Simulation summary

transition-state theory on r2SCAN+rVV10 run on clean (110) facet of W, reaction HfCp(NMe2)3 → Hf(C5H5)(NMe2)2* + NMe2* (HfCp(NMe2)3 = (cyclopentadienyl)tris(dimethylamido)hafnium) at a full inhibitor layer of benzotriazole (bound by benzotriazole → C6H5N3*; 2.0 per nm²), 1.48 nm² cell, gas at 10 Pa (remark: not checked against measurements; an unconfirmed saddle; with estimated vibrations) finished: log10 of the prefactor of the reaction from the adsorbed state in s⁻¹ (250 °C) = 8.2, log10 of the rate constant of the reaction from the adsorbed state in s⁻¹ (250 °C) = -16.0